When HgTe (F-43m) at ambient pressure is measured, the band gap is 0.0 eV (300 K). Within HSE06, rock-salt HgTe in Fm-3m (at 3 GPa) is found to have a calculated energy gap of 0.00 eV.